First-principles data

r2SCAN meta-GGA gives ZrPdZnIn (space group F-43m) a Zr 4d orbital occupancy per atom of 3.3, a Zr 4d-band center vs. E<sub>F</sub> (occupied states) of -2.71 eV, a Pd 4d orbital occupancy per atom of 9.3, a Pd 4d-band center vs. E<sub>F</sub> (occupied states) of -3.89 eV, a Zn 3d orbital occupancy per atom of 9.9 and a Zn 3d-band center vs. E<sub>F</sub> (occupied states) of -8.12 eV.